First-principles data

The Ru-Cl pair (Ru on Mo's site and Cl on Mo's site) in Mo [Im-3m] (108-site supercell, 3.06 Å apart, on lattice sites 2.73 Å apart, sharing no host neighbours) was studied in r2SCAN (remark: this method missed its lab check on indium's pairs in Cu and Ag), where its binding energy (positive for attraction) equals 0.377 eV.
Within PBEsol on rescaled r2SCAN geometries, the Ni_Cu-C_i pair in Cu [Fm-3m] (separated by 1.78 Å, 4 host atoms adjacent to both, 5 Cu around C, 108-site supercell) (remark: not checked against measurements) is found to have a binding energy (positive for attraction) of 0.508 eV.
Within RPBE on rescaled r2SCAN geometries, the W_Ru-H_i pair in Ru [P63/mmc] (separated by 2.00 Å, 4 host atoms adjacent to both, 5 Ru around H, 96-site supercell) (remark: not checked against measurements) is found to have a binding energy (positive for attraction) of -0.020 eV.